First-principles data

With r2SCAN+D3(BJ), we obtain for Zr3S2Se2Te2 (P3m1) (on the lattice of Mo3S2Se2Te2) an electronic density of states near the Fermi level (within about 0.2 eV) of 0.549 states/eV per atom. Calculations on Au4Sn3Sb (I4/mmm) with r²SCAN yield an electronic density of states near the Fermi level (within about 0.2 eV) of 0.426 states/eV per atom. With LDA, we obtain for ZrMoCN (R3m) (at 6 GPa) an electronic density of states near the Fermi level (within about 0.2 eV) of 0.368 states/eV per atom and a mean Fermi velocity ⟨vF⟩ of 5.057 10⁵ m/s. With LDA, we obtain for RuS2 (P-3m1) an electronic density of states near the Fermi level (within about 0.2 eV) of 1.313 states/eV per atom and a mean Fermi velocity ⟨vF⟩ of 2.308 10⁵ m/s. Calculations on Pt3CuAl2 (P3m1) with r²SCAN yield an electronic density of states near the Fermi level (within about 0.2 eV) of 0.401 states/eV per atom, a Voigt–Reuss–Hill shear modulus of 54.27 GPa, a Hill-averaged Young's modulus of 148.1 GPa, a C11 of 242.1 GPa, a C12 of 152.0 GPa and a C13 of 132.0 GPa. Calculations on LaC2 (Fm-3m) (on the lattice of LaN2) with r²SCAN yield an electronic density of states near the Fermi level (within about 0.2 eV) of 0.836 states/eV per atom and a mean Fermi velocity ⟨vF⟩ of 5.426 10⁵ m/s. With PBEsol, we obtain for Ni3Pd2Cu (P-3m1) (at 3 GPa) an electronic density of states near the Fermi level (within about 0.2 eV) of 1.451 states/eV per atom, an electron spin polarization in an energy window around EF of -68.55 % and a largest atomic spin magnetic moment of 0.750 Bohr magnetons. With PBEsol, we obtain for AlBPSb (Pm) (remark: doubtful: the k-mesh, or the interpolation on it, may be too coarse) an electronic density of states near the Fermi level (within about 0.2 eV) of 0.141 states/eV per atom.